First-principles data

Crystal  Symmetry  System  Theory  Result
hexagonal Mo4AlSiN2  P-6m2  lattice parameters set to Ti4AlSiN2 values  DFT-r2SCAN  electronic DOS in a window of about ±0.2 eV centered on the Fermi energy 0.942 states/eV per atom
Co3Al2Si  P4/mmm  -  HSE12  electronic DOS in a window of about ±0.2 eV centered on the Fermi energy 0.247 states/eV per atom; spin polarization ratio near the Fermi energy -7.81 %; largest on-site spin moment 1.121 Bohr magnetons